formula & system & theory & remark & mean nearest-neighbour distance of carbon [angstrom] & shift of C away from its nominal lattice site [angstrom] & average nearest-neighbor distance of the replaced atom in the undoped crystal [angstrom] \\
\hline
bulk SiGe (F-43m) in which C substitutes for 6.25% of the Si (N_C = 1.5×10²¹ cm⁻³) & ordered alloy phase, neutral dopant superlattice, r2SCAN cell parameters of the undoped host, -43m symmetry at the dopant & r2SCAN & not checked against measurements & 2.110 & 0.00 & 2.402 \\